Calculated properties

Task: estimate the r2SCAN+rVV10 result for the etch step (*Si)2(*SiCl)CCl + HCl(g) → (*Si)(*SiCl)CHCl + *SiCl (HCl breaking the C-Si back bond; C in place of the reacting Si atom) on silicon (100) surface in the 2×1 reconstruction with one chlorine atom at each end of every dimer (in-plane cell area of 1.18 nm²) (remark: not checked against measurements).
Answer: binding energy of the reactant to the surface (negative if bound) -0.17 eV and E_rxn (product minus isolated reactants) -0.24 eV

Task: estimate the RPBE//r2SCAN+rVV10 result for the reaction Si-H* + WF6 → Si-WF5* + HF (ligand exchange on a hydrogen-ended surface) on H/Si0.5Ge0.5(100)-(2×1) with 1 H on every dimer atom (surface supercell of 1.22 nm²) (remark: not checked against measurements; one random arrangement of the alloy).
Answer: binding energy before reaction (negative if bound) 0.22 eV, energy of the separated products relative to the separated reactants 1.48 eV, reaction energy to the adsorbed product state, referenced to the separated reactants, before desorption 1.66 eV and desorption energy of the gaseous product -0.18 eV